Computed values

IrMn$_{3}$ (#194) / DFT (r2SCAN) / ΔE$_{f}$ -0.34 eV per atom
VCo$_{2}$O$_{4}$ (#31) / r²SCAN+U / total magnetic moment per atom 0.57 μ_B/atom; vs experimental value: VCo2O4 (spinel, Fd-3m): saturation moment per atom 0.03 μB
V$_{3}$SrSi$_{2}$ (#63) / DFT (r2SCAN) / ΔE$_{f}$ -0.21 eV per atom
hafnium dinitrate oxide (HfO(NO$_{3}$)$_{2}$) (#82) / r²SCAN+rVV10 / ΔE$_{f}$ -1.25 eV per atom
VSrO$_{3}$ (#99) / hybrid DFT (HSE06) / theoretical direct gap E$_{g}$^dir 1.97 eV / density 5.36 g/cm³ / energy relative to the most stable decomposition products 42 meV/atom
FeIn2Si (P21) / DFT (r2SCAN) / maximum on-site magnetic moment 2.05 μB / magnetisation μ$_{0M}$ 0.00 T / spin polarization ratio at the Fermi energy (absolute value) 0.00 % / energy advantage of parallel spin alignment over the best alternative arrangement -6 meV per magnetic atom
NiSnSb2S6 (P21/c) / r²SCAN+rVV10 / maximum on-site magnetic moment 1.38 μB / magnetisation μ$_{0M}$ 0.00 T / energy advantage of parallel spin alignment over the best alternative arrangement -11 meV per magnetic atom
Ga2Si2O7 (P-31m), no spin / DFT (r2SCAN) / cell volume per atom 11.9 Å^3/atom